Crystal, Space group, Theory, Colour CIELAB (L*), Colour CIELAB (a*), Colour CIELAB (b*), Colour CIELAB (C*)
NiGeSe, No. 14, r²SCAN, 79, 0.00, -1, 1
HfNi₄Ga intermetallic, No. 216, r²SCAN, 78, 1, -1, 1
LaIn2Sn2, Cmcm, r²SCAN, 88, 1, 2, 2
Y₂MgAu₃ intermetallic, No. 164, r²SCAN, 76, 8, 12, 14
Ba₂Ag₅Ga₄ intermetallic, No. 69, r²SCAN, 81, 3, 3, 4
Sc3Hf2ZrN6, C2/m, r²SCAN, 85, 2, 92, 92
NdFe₂Si₂ (neodymium iron silicide), No. 139, r²SCAN, 71, 2, 2, 2
Pd₇ZnP₂Te₂, No. 139, r²SCAN, 86, -1, 5, 5
LaV₂Al₂₀ intermetallic, No. 227, r²SCAN, 85, -1, 4, 4
LaBi2O4Se, P4/mmm, r²SCAN, 48, -3, -5, 6
Hf₂Fe₃Pt intermetallic, No. 194, r²SCAN, 81, 0.00, 1, 1
ScZr₆In intermetallic, No. 123, r²SCAN, 81, 3, 6, 6